Simulation summary

Within LAK, rock-salt lead(II) selenide (space group Fm3̄m) is found to have a theoretical E_g^dir of 1.177 eV. Experimentally, PbSe (Fm-3m) has a smallest direct gap of 0.29 eV (rocksalt, 300 K, direct).

Ga₃AsP₂O₁₂ (space group C2) was studied in PBEsol, where its theoretical E_g^dir equals 3.808 eV.

Within HSE06@PBE, a sheet of ZrSn2S6 (+0.5% biaxial strain in its plane) is found to have a theoretical E_g^dir of 2.295 eV.

Within LAK, BiScO3 (space group R3m) (remark: doubtful: it includes the strain energy of another functional's geometry) is found to have a formation enthalpy of -2.59 eV per atom.

HfZrN₂ (space group P6̄m2) was studied in PET-MAD-S 1.6 (machine-learned potential) (remark: without LO-TO splitting), where its highest-frequency Γ mode without LO–TO splitting equals 646 cm^-1.

Within PBE, Si₂GeSn (space group R3m) (remark: without LO-TO splitting) is found to have a highest-frequency Γ mode without LO–TO splitting of 423 cm^-1.

Within LAK, W₃MoSe₈ (space group P6₃/mmc) (remark: doubtful: it includes the strain energy of another functional's geometry) is found to have an energy per atom referenced to the Pmm2 atomic arrangement of -0.594 meV atom⁻¹.

TiSiC₂ (space group P3m1) ((0001)-plane biaxial strain: +3%, cell clamped out of plane) was studied in HSE06, where its theoretical E_g^dir equals 2.271 eV.